First-principles data

polar o-phase of Hf₀.₅Zr₀.₅O₂ (Pca2₁), ε = -3% (biaxial), (001) film, Hf₁₆Zr₁₆O₆₄ SQS supercell, uniform P reversal, oxygen moving across the cation planes via a Pbcm structure by r2SCAN+rVV10 → volume per cation at the transition state 32.10 Å3, computed electronic band gap (at the transition state) 4.35 eV
wurtzite GaN with Ca on 16.7% of the cation sites and Ge on 16.7% of the cation sites, stress-free, one quasi-random Ga32Ca8Ge8N48 cell by r2SCAN+rVV10 → cell volume normalized per cation site 24.33 Å3, c-to-a ratio 1.611, mean u parameter 0.3797
polar o-phase HfO₂ with Si on 6.25% of cation sites, the dopants occupying neighbouring cation planes one after another, perpendicular to the Pca2_1 c axis, Hf₃₀Si₂O₆₄ cell, zero applied stress, homogeneous P reversal with polar → spacer and spacer → polar layer transformation by r2SCAN+rVV10 (remark: another path to the same state is lower) → volume per cation at the transition state 34.91 Å3, computed electronic band gap (at the transition state) 5.24 eV
tetragonal P42/nmc ZrO₂ with Mg and Ta substituting 3.12% and 6.25% of the cations, respectively, zero external stress, random alloy modelled by one Zr₂₉Ta₂MgO₆₄ SQS by r2SCAN+rVV10 → cell volume normalized per cation site 33.43 Å3